| formula | symmetry | functional | magnetization M [μB/atom] |
|---|---|---|---|
| pyrochlore ytterbium stannate | - | DFT-r2SCAN | 0.18 |
| IrMgO6Sr2 | #225 | DFT-r2SCAN | 0.00 |
| TaS2 | P63/mmc | r²SCAN+rVV10 | 0.24 |
| N3Sc4Zn | #194 | DFT-r2SCAN | 0.04 |